Nb2CoZn3 (P63/mmc) was studied in r²SCAN, where its real part ε1 of the complex permittivity for 633 nm light equals 0.98 and its imaginary part of the relative permittivity at 633 nm equals 23.
Ti4FeCo5 (P4/mmm) was studied in r²SCAN, where its real part ε1 of the complex permittivity for 633 nm light equals 12 and its imaginary part of the relative permittivity at 633 nm equals 25.
Ga4Au3PdLa2 (P-4m2, No. 115) was studied in r²SCAN, where its real part ε1 of the complex permittivity for 633 nm light equals -5.5 and its imaginary part of the relative permittivity at 633 nm equals 17.
Within r²SCAN, Au8Pt2Pd (C2/m, No. 12) is found to have a real part ε1 of the complex permittivity for 633 nm light of -7.9 and an imaginary part of the relative permittivity at 633 nm of 17.
VWCr2 (Fm-3m) was studied in r²SCAN, where its real part ε1 of the complex permittivity for 633 nm light equals 17 and its imaginary part of the relative permittivity at 633 nm equals 34.
Co4Rh3 (I4/mmm) was studied in r²SCAN, where its real part ε1 of the complex permittivity for 633 nm light equals -15 and its imaginary part of the relative permittivity at 633 nm equals 26.
YbCaPBr (R3m, No. 160) was studied in r²SCAN+rVV10, where its real part ε1 of the complex permittivity for 633 nm light equals 5.7 and its imaginary part of the relative permittivity at 633 nm equals 1.5.
Within r²SCAN+rVV10, SrCa2SnN (P4/mmm) is found to have a real part ε1 of the complex permittivity for 633 nm light of 3.9 and an imaginary part of the relative permittivity at 633 nm of 1.4.
Zn2MgSc (Fm-3m, No. 225) was studied in r²SCAN, where its real part ε1 of the complex permittivity for 633 nm light equals -2.7 and its imaginary part of the relative permittivity at 633 nm equals 12.
Within r²SCAN, Al2Ga2Ca (P4/nmm, No. 129) is found to have a real part ε1 of the complex permittivity for 633 nm light of 12 and an imaginary part of the relative permittivity at 633 nm of 31.
GaMg6Si2 (Immm, No. 71) was studied in r²SCAN, where its real part ε1 of the complex permittivity for 633 nm light equals -13 and its imaginary part of the relative permittivity at 633 nm equals 27.
Zr3SbSe8 (R-3m) was studied in r²SCAN+rVV10, where its real part ε1 of the complex permittivity for 633 nm light equals 9.9 and its imaginary part of the relative permittivity at 633 nm equals 11.
Within r²SCAN, ScIrSn (P-62m) is found to have a real part ε1 of the complex permittivity for 633 nm light of 15 and an imaginary part of the relative permittivity at 633 nm of 15.
Al4AuRuY2 (Amm2, No. 38) was studied in r²SCAN, where its real part ε1 of the complex permittivity for 633 nm light equals -0.85 and its imaginary part of the relative permittivity at 633 nm equals 20.
Pt2Ge (Pnma, No. 62) was studied in r²SCAN, where its real part ε1 of the complex permittivity for 633 nm light equals 4.1 and its imaginary part of the relative permittivity at 633 nm equals 26.
ZnCa2Si3 (Fmmm, No. 69) was studied in r²SCAN, where its real part ε1 of the complex permittivity for 633 nm light equals 4.7 and its imaginary part of the relative permittivity at 633 nm equals 5.8.
Cu3Ba2Si5 (Ibam, No. 72) was studied in r²SCAN, where its real part ε1 of the complex permittivity for 633 nm light equals 3.2 and its imaginary part of the relative permittivity at 633 nm equals 18.
Mo2W2Nb3 (R-3m, No. 166) was studied in r²SCAN, where its real part ε1 of the complex permittivity for 633 nm light equals -4.5 and its imaginary part of the relative permittivity at 633 nm equals 26.
Zr2GaTe (Cmcm) was studied in r²SCAN+rVV10, where its real part ε1 of the complex permittivity for 633 nm light equals 5.2 and its imaginary part of the relative permittivity at 633 nm equals 14.
Within r²SCAN, Y2Ir5SnSi2 (P4/mbm) is found to have a real part ε1 of the complex permittivity for 633 nm light of 5.5 and an imaginary part of the relative permittivity at 633 nm of 15.
Within r²SCAN, SrPd2P (Pnma) is found to have a real part ε1 of the complex permittivity for 633 nm light of 7.8 and an imaginary part of the relative permittivity at 633 nm of 14.
AlPtPdY (P-3m1, No. 164) was studied in r²SCAN, where its real part ε1 of the complex permittivity for 633 nm light equals -5.8 and its imaginary part of the relative permittivity at 633 nm equals 9.0.
Pt2ScSi3 (C2/m, No. 12) was studied in r²SCAN, where its real part ε1 of the complex permittivity for 633 nm light equals 10 and its imaginary part of the relative permittivity at 633 nm equals 16.
Within r²SCAN, Fe3Ta (Fm-3m, No. 225) is found to have a real part ε1 of the complex permittivity for 633 nm light of 3.7 and an imaginary part of the relative permittivity at 633 nm of 28.
InSc2Y (I-4m2, No. 119) was studied in r²SCAN, where its real part ε1 of the complex permittivity for 633 nm light equals -3.5 and its imaginary part of the relative permittivity at 633 nm equals 19.
Within r²SCAN, Cu4RbSe3 (P4/mmm, No. 123) is found to have a real part ε1 of the complex permittivity for 633 nm light of 5.3 and an imaginary part of the relative permittivity at 633 nm of 1.9.
Zr2Se2S (C2/m, No. 12) was studied in r²SCAN, where its real part ε1 of the complex permittivity for 633 nm light equals 0.24 and its imaginary part of the relative permittivity at 633 nm equals 4.5.
Rh4La3Si2 (C2/m, No. 12) was studied in r²SCAN, where its real part ε1 of the complex permittivity for 633 nm light equals 1.5 and its imaginary part of the relative permittivity at 633 nm equals 21.
Within r²SCAN, Y2PbO2 (I4/mmm, No. 139) is found to have a real part ε1 of the complex permittivity for 633 nm light of 0.37 and an imaginary part of the relative permittivity at 633 nm of 0.49.
Pt2HfMg3 (Pmc21, No. 26) was studied in r²SCAN, where its real part ε1 of the complex permittivity for 633 nm light equals -7.5 and its imaginary part of the relative permittivity at 633 nm equals 19.
Within r²SCAN, Pd12Ba2Si7 (P-6, No. 174) is found to have a real part ε1 of the complex permittivity for 633 nm light of -6.6 and an imaginary part of the relative permittivity at 633 nm of 17.
GaPtMn (P-6m2, No. 187) was studied in r²SCAN, where its real part ε1 of the complex permittivity for 633 nm light equals 2.1 and its imaginary part of the relative permittivity at 633 nm equals 16.